Task: estimate the r2SCAN+U result for CrCmTeO6 [P-31c, no. 163].
Answer: Te 5s electron count per atom (filled states) 0.7, tellurium 5s band centre (filled states only, valence band top at zero) -9.88 eV, Te 5p electron count per atom (filled states) 1.2, tellurium 5p band centre (filled states only, valence band top at zero) -6.09 eV, O 2p electron count per atom (filled states) 5.0 and oxygen 2p band centre (filled states only, valence band top at zero) -3.22 eV